Computed values

## ZnWO4 (space group P2/c), gap: HSE06, wavelength: 589, thickness: 500
r²SCAN with independent particles and HSE06's gap, at long wavelengths results
long-wavelength refractive index (IPA): 2.21
IPA birefringence Δn(0) in the static limit: 0.137
lab value: refractive index 2.19 (single crystal, at 633 nm)

## rhombohedral MgNi4O8 (space group R3m)
r²SCAN+U results
theoretical VBM–CBM gap: 0.31 eV

## orthorhombic Er3O4Cl (space group Cmcm)
r²SCAN results
remark: 4f moments left out
magnetization M: 0.00 μB/atom

## monoclinic B4C (space group Cm)
r²SCAN+rVV10 with independent particles and HSE06's gap, at 589 nm results
optical birefringence at λ = 589 nm (provided ħω is below the direct bandgap): 0.056
sub-direct-gap refractive index n(589 nm): 2.66

## (101) tetragonal Li8SrAl4 surface (space group I4/mmm)
r²SCAN results
surface formation energy: 0.72 J m⁻²

## rhombohedral Mg3Te2Se (space group R-3m)
G0W0 from r²SCAN results
theoretical G0W0 band gap to which the spectrum is shifted: 2.49 eV
theoretical G₀W₀ quasiparticle band gap: 2.49 eV

## (113) tetragonal AcIr2In2 surface (space group P4/nmm)
r²SCAN+rVV10 results
surface formation energy: 1.38 J m⁻²

## rhombohedral PbSb2Te4 (space group R-3m)
r²SCAN's bands fitted to HSE06's (with spin-orbit coupling) results
Eg used (HSE06+SOC): 0.09 eV